Formula, Symmetry, Case, Theory, Remark, Result
Al6 Re1, "Cmcm, no. 63", 0.2 at.% Al-rich, r2SCAN + transition-state theory with r2SCAN vibrations, this method missed its lab check on diffusion in compounds; a lower path may exist, "local Arrhenius slope at 300 °C, as an activation energy, of the net-transport (not tracer) diffusivity of Al in the a direction 1.78 eV; log10 of the mass-transport (non-tracer) diffusion coefficient of Al along the a axis in cm²/s at 100 °C -26.6; log10 of the mass-transport (non-tracer) diffusion coefficient of Al along the a axis in cm²/s at 300 °C -18.2; log10 of the mass-transport (non-tracer) diffusion coefficient of Al along the a axis in cm²/s at 400 °C -15.9; pre-exponential factor of the net-transport (not tracer) diffusion coefficient of Al along a 0.003 cm²/s; ΔV* for Al diffusion ∥ a (net transport, not tracer) -0.31 atomic volumes"
α-cristobalite SiO2(101) with a single-silanol surface concentration of 4.9 × 10¹⁴ cm⁻², -, "reaction O-H* + TiCp(OMe)3 → O-Ti(C5H5)(OMe)2* + MeOH (first ligand exchange), simulation cell of area 1.63 nm²", HSE06-D3(BJ)//r2SCAN+rVV10, -, "calculated HOMO–LUMO gap of the thin slab before reaction (including surface states) 7.75 eV; highest occupied level of the slab relative to the vacuum level before the reaction -9.20 eV; E_LUMO − E_vac of the slab before reaction -1.44 eV; calculated band gap of the thin slab at the transition state (surface states included) 4.79 eV; calculated gap between the highest occupied and lowest unoccupied levels of the reacted thin slab (surface states included, any gaseous product removed) 5.10 eV; highest occupied orbital energy E_HOMO of the reacted slab (vacuum level at zero, any gaseous product desorbed) -6.88 eV"
polar o-phase (Pca21) HfO2 (101) film with 8 layers of metal ions and vacuum on both sides, -, "polar axis [001], HF-covered surfaces (3 HF/36 Å² each)", r2SCAN+rVV10, not checked against measurements; it may have no barrier to the lower form; sensitive to the arrangement of H; only metastable, vacuum level step across the film (positive-polarization side minus negative-polarization side) -2.46 eV
β-Si3N4(0001) slab with 6.0 NH2 and 6.0 NH surface sites per nm², -, "reaction N-SiHCl2* + H → N-SiCl2* + H2 (hydrogen abstraction by a radical; following N-H* + SiHCl3 → N-SiHCl2* + HCl; the grafted Si is bonded to one NH of the surface), simulation cell of area 1.50 nm²", r2SCAN+rVV10, -, "highest occupied level of the slab relative to the vacuum level before the reaction -4.84 eV; E_LUMO − E_vac of the slab before reaction -0.80 eV; highest occupied orbital energy E_HOMO of the reacted slab (vacuum level at zero, any gaseous product desorbed) -4.90 eV; post-reaction slab LUMO (vs. vacuum, any volatile product removed) -3.04 eV"
"fully CH3-functionalized Si(111), one CH3 per top-layer atom", -, "surface Si atom (bonded to 3 Si, and to F of the adsorbate; 2.0 Å below the adsorbate-free surface's top heavy atom) beside reacted ClF3 (split into ClF (with no bond to the surface), CH3F (with CH3 from the slab, with no bond to the surface) and F (on Si)), at a coverage of 0.87/nm²", PBEsol ΔSCF on r2SCAN+rVV10 geometries, other products may be lower, "Si 2p3/2 binding energy (referenced to the vacuum level of the adsorbate-free surface, calibrated to one measured line) 104.27 eV; silicon 2p3/2 core-electron binding energy shift (ΔCEBE) from the same level in the substrate 1.07 eV"
clean RuO2(110) surface with an adsorbed Fe_5 cluster, -, no reaction with the surface, r2SCAN+rVV10, this method missed its lab check; rests on an intact structure that is metastable against reacting with the surface; the slab's magnetism may be an artefact, energy of the non-flat (heaped or upright) geometry referenced to the flat-lying geometry 0.27 eV
"F-transfer step from adsorbed OCFO to the Ir(100) surface, OCFO* → CO2* + F*", -, -, harmonic transition-state theory on rev-vdW-DF2, this method missed its lab check on barriers; the saddle is mainly another motion than the bond's breaking, log10 of the forward rate constant in s⁻¹ at 200 °C 3.1; log10 of the forward rate constant in s⁻¹ at 300 °C 4.9; log10 of the forward rate constant in s⁻¹ at 400 °C 6.2; base-10 logarithm of the per-site reverse rate constant in s⁻¹ at 300 °C and unit coverages 6.2
gas-phase dissociative ionization e⁻ + P(NEt2)2(OH) → P(NEt2)(OH) + NEt2⁺ (rearranged) + 2 e⁻, -, -, B2GP-PLYP-D3(BJ)//ωB97X-D3(BJ), not checked against measurements, thermochemical threshold E_th(0 K) 8.06 eV
"hydroxylated α-Al2O3(0001), with 15.3 bridging OH per nm²", -, "C atom (in C5H5Ni; bonded to H, 2 C and Ni; one of 5 alike) of the adsorbed product of the step O-H* + NiCp2 → O-Ni(C5H5)* + CpH, coverage 0.73 per nm²", HSE06 ΔSCF on r2SCAN+rVV10 geometries, not checked against measurements; the product may have lower forms, ΔE_B(C 1s) relative to C bound to 4 H in CH4(g) -2.20 eV
clean anatase TiO2(001) with adsorbed CF2, -, "molecular adsorbate, areal density 0.78 nm⁻²", rev-vdW-DF2//r2SCAN+rVV10, "not checked against measurements; the real surface's reconstruction is left out; the surface is metastable, as it has a lower form; at best metastable, as a reacted form is lower in r2SCAN+rVV10; a bond of the surface opens", "electronic adsorption energy ΔE_ads, exothermic negative -2.65 eV"
(111)-oriented SrF2 surface, -, "reaction Sr(dmae)2* → Sr vacancy + Sr(dmae)2(g) (dmae = 2-dimethylaminoethoxide) at a top Sr atom (originally bonded to 7 F), cell area 1.29 nm²", HSE06-D3(BJ)//r2SCAN+rVV10, not checked against measurements; crowded by its periodic images, desorption energy of the volatile etch product 6.86 eV
non-crystalline In-Ga oxide of metal composition In:Ga = 1:2, -, "O atom (bonded to 1 In and 3 Ga at 1.87 to 2.31 Å), quenched structure 3, no defects", LAK on r2SCAN geometries, such values missed their lab check; a learned potential made the glass, ¹⁷O C_Q -3.04 MHz
Ge dangling bond (Ge_3≡Ge•) with added Cl near the GeO2/Ge(001) interface, -, "1.4 Å deep in Ge, measured from interface 2", HISS, "one site in one model; the site was built around H, so may be tight; a lower structure may be missing; not checked against measurements", "passivation energy relative to Cl2 molecules (negative if exothermic) with the Fermi level at Ge midgap -0.95 eV; passivation energy with HCl, releasing 1/2 H2 (negative if exothermic, Fermi level at Ge midgap) 0.07 eV"
In interstitial in a-Ru50Ti50, -, "geometry-optimized from the largest cavities, site average", PBEsol on r2SCAN geometries, not checked against measurements; a learned potential made the glass; some hops end in hardly any well, saddle-point solution energy of the lowest-barrier hop vs. bulk In 1.22 eV
rutile tin(IV) oxide, -, "substitutional Mn impurity at the Sn site (Mn_Sn), neutral defect with 3 unpaired electrons, concentration 1 × 10²⁰ cm⁻³, directionally averaged", r2SCAN + T-matrix and Boltzmann transport, this method missed its lab check; leaves out scattering by the defect's spin or reorientation, "lattice thermal conductivity suppression (1 − κ_L/κ_L,0) at 300 K 13 %; Δ(1/κ) at 300 K 3.3 m K/kW"
O dangling bond (backed by one Si) with added H near the interface of SiO2 on 3C-SiC(001), -, "a-SiO2 side of interface 1, d = 3.6 Å", hybrid DFT (HSE06), one site in one model; shallow levels aren't counted; a lower structure may be missing, stable charge across the gap of 3C-SiC 0.00 e
the reaction cyclo[C(O)CH2CH2CHCHCH2CH2CH]* → cyclo[C(O)CH2CH2CCHCH2CH2CH]* + H* on Pt(111), -, -, optB88-vdW//rev-vdW-DF2, not checked against measurements, "energy change of the surface reaction, each species adsorbed on its own 0.10 eV"
non-crystalline In-Ga oxide of metal composition In:Ga = 2:1, -, "O atom (bonded to 2 In and 1 Ga; 3.21 Å from the defect) at an O vacancy (charge 0; the missing O was bonded to 1 In and 2 Ga; nearest metals Ga at 1.5 Å, In at 2.1 Å, Ga at 2.1 Å, In at 3.0 Å and In at 3.5 Å)", DFT (r2SCAN), not checked against measurements; a learned potential made the glass; with the core hole its sign may differ, initial-state O 1s core-level binding energy shift relative to the O average in the defect-free film 0.15 eV; initial-state O 1s core-level binding energy shift relative to the same atom in the defect-free structure 0.02 eV
Mg1 Se8 Zn7, "F-43m, no. 216", "substitutional Au impurity at the Zn site (Au_Zn), ordered compound, not a random alloy, Wyckoff site 4b, 4 × Se at d_avg = 2.47 Å", hybrid DFT (HSE06), "spin-orbit coupling matters here, and is left out; a charge may not be stable; less sure for a partly filled d or f shell; the host's gap may be too narrow", (+1/0) donor level above the valence band 0.14 eV; (+1/0) donor level below the conduction band 2.35 eV; (0/-1) acceptor level above the valence band 0.87 eV; (0/-1) acceptor level below the conduction band 1.62 eV
zinc-blende SiGe, -, "substitutional Nb impurity at the Si site (Nb_Si), an ordered alloy, charge -1, spin 1, about Td symmetry, nucleus: Si with 4 Ge at 2.39 to 2.40 Å, 7.87 Å from the atom with the most spin, mean of 12 alike", DD-PBE0 on HSE06 geometries, the isotropic part lacks core polarization, isotropic HFCC of ²⁹Si -1.18 MHz; axial component b of the ²⁹Si hyperfine tensor (A∥ = a + 2b) 0.08 MHz
gaseous TaEtCl4, -, name: tetrachloro(ethyl)tantalum, binary-encounter-Bethe (BEB) theory on G0W0 levels//ωB97X-D3(BJ), not checked against measurements, electron-impact total ionization cross section (TICS) at 100 eV 23.2 Å²; electron-impact total ionization cross section (TICS) at 200 eV 17.9 Å²; electron-impact total ionization cross section (TICS) at 500 eV 10.3 Å²; electron-impact total ionization cross section (TICS) at 1000 eV 6.20 Å²
zinc-blende carborundum, -, "substitutional Sn impurity at the Si site (Sn_Si), electrically neutral", HSE06 (partly with r2SCAN force constants) + T-matrix, "not checked against measurements; from a small supercell, whose images affect the defect strongly", "frequency of the lowest phonon-scattering resonance, sharp or broad, determined from scattering phase shifts 4.8 THz"
hexagonal La2O3, P-3m1, "N on O's site next to a vacancy of La, charge -3, spin 1/2, on the O site with 6 La at a mean 2.73 Å, about C1 symmetry, nucleus: La with 6 O at 2.37 to 2.78 Å and 1 N at 2.42 Å, 2.42 Å from the atom with the most spin", DD-PBE0 on HSE06 geometries, the isotropic part lacks core polarization, ¹³⁹La Fermi contact hyperfine coupling 265 MHz; axial component T of the ¹³⁹La A-tensor (A∥ = a_iso + 2T) 66.2 MHz
Mo3Si (trimolybdenum silicide), "Pm-3n, no. 223", "helium trapped by the molybdenum vacancy, He in V_Mo (2 Mo, 4 Si nearby), solution energy with vacancy formation, μ_He = He gas, μ_Mo = elemental Mo", PBEsol on rescaled r2SCAN geometries, not checked against measurements, E_sol (no ZPE) 3.67 eV; impurity solution energy after r2SCAN zero-point correction 3.76 eV